[DFT (r2SCAN)] ordered Mg0.5Zn0.5La2 (space group P4/mmm, no. 123), neutral antisite Mg on the Zn sublattice, supercell size: 24 atoms: DOS near EF (about ±0.4 eV) = 1.145 states/eV per atom
[DFT (r2SCAN)] YSr2SbO6 (space group R-3, no. 148), Hf on the Y site, x_Hf = 14.3%: computed largest spacing between adjacent energy levels near the Fermi level = 4.564 eV, computed occupied-unoccupied gap = 0.000 eV